Crystal	Space group	System	Method	Result
ordered Si$_{0.5}$Sn$_{0.25}$Ge$_{0.25}$	#9	uniaxial strain ∥ [001]: -2%	MS-PBEl	ΔE vs. the undeformed cell 4.267 meV per atom; uniaxial stress (+ tensile, − compressive) -2.667 GPa
AlScGe2O7	C2	-	PBEsol	Debye temperature from elastic wave velocities 444.7 K